DFT results

At the HSE06, on r2SCAN's cells level, InAsSe in Pnma, #62 shows a HSE06 gap's slope with the logarithm of the volume of 1.70 eV.